We ran HSE06 hybrid DFT on hexagonal C<sub>2</sub>SbSiTi<sub>4</sub>(11-20) in P-6m2 (4.7 Å film) and found that its calculated band gap is 0.0 eV.
When orthorhombic Ga<sub>4</sub>La<sub>3</sub>Pd<sub>2</sub>Pt<sub>2</sub> in Immm is calculated with DFT (PBEsol), the average bond length from Pt to its 3 closest atoms is 2.537 Å.
We ran PET-OMat-S (machine-learned potential) on trigonal CuLaNi<sub>3</sub>Sc in P3m1 and found that its transverse sound velocity v<sub>t</sub> of the polycrystalline aggregate is 1.730 km s⁻¹ and its Debye temperature from elastic constants is 225.7 K.
We ran DFT (PBEsol) on a neutral vanadium antisite on the tellurium site (next to 3 Mn) in a sheet of Mn<sub>3</sub>Te<sub>8</sub>V (36-atom cell) (remark: doubtful) and found that its electron work function is 4.6 eV.
When tetragonal In<sub>2</sub>ZnZr<sub>3</sub>(110) in P4/mmm (8.7 Å film) is calculated with MACE-MPA-0 (machine-learned potential), the surface energy γ is 1.3 J m-2.
When trigonal Ca<sub>2</sub>Cu<sub>4</sub>GeSi in P-3m1 is calculated with PET-OMAD-S (machine-learned potential), the atomic volume is 18 Å^3/atom.
When tetragonal IrRu<sub>2</sub>Si<sub>3</sub>(110) in P4/mmm (6.3 Å film) is calculated with TM (remark: doubtful), the density of states N(E) averaged over approximately E<sub>F</sub> ± 0.2 eV is 0.376 states/eV per atom.
We ran DFT-LDA on Al substituting for Ge (site 2 of 4) in Zr2CuGe4 in Cmcm (12.5% Al) and found that its density of states N(E) averaged over approximately E<sub>F</sub> ± 0.4 eV is 0.347 states/eV per atom.
When monoclinic AlAs<sub>6</sub>Ga<sub>4</sub>In<sub>3</sub>Sb<sub>2</sub> in Cm is calculated with PBEsol+D3(BJ) (remark: doubtful: it includes the strain energy of another functional's geometry), the formation enthalpy is -0.2 eV/atom.
We ran DFT (PBEsol) on a (0001) film of Zr3In (about 10 Å thick, with Sn for the outermost In) and found that its average nearest-neighbor distance ⟨d<sub>NN</sub>⟩ is 3.039 Å, its separation of the outermost nuclei along the surface normal is 8.087 Å and its first-neighbor distance from a substitutional site to the film's host atoms is 3.129 Å.
When trigonal Cs<sub>2</sub>FeH<sub>6</sub>Mg in P-3m1 is calculated with r2SCAN meta-GGA, the atomic volume is 16 Å^3/atom.
When CaTiN2 in Pmmn is calculated with CAM-B3LYP, the calculated widest band gap in the vicinity of the Fermi level is 4.697 eV and the calculated E<sub>LUMO</sub> − E<sub>HOMO</sub> is 4.697 eV.
When monoclinic PtSr<sub>2</sub>Zn(100) in P2<sub>1</sub>/m (17.3 Å film) is calculated with N12, the density of states N(E) averaged over approximately E<sub>F</sub> ± 0.2 eV is 0.514 states/eV per atom.
When a neutral Nb-on-Mo antisite in NbMoCN in P-6m2 (32-atom cell) is calculated with r2SCAN meta-GGA, the average nearest-neighbor outward relaxation at the defect site is 0.022 Å and the maximum change in position of a host atom is 0.032 Å.
We ran PBEsol+D3 on tetragonal ordered CdSe<sub>0.2</sub>Te<sub>0.8</sub>(100) in I-4m2 (9.1 Å film) and found that its E<sub>vac</sub> − E<sub>VBM</sub> is 5.4 eV.
When rhombohedral LaSe<sub>5</sub>Y<sub>4</sub> in R-3m is calculated with HSE06 hybrid DFT, the calculated band gap is 0.0 eV.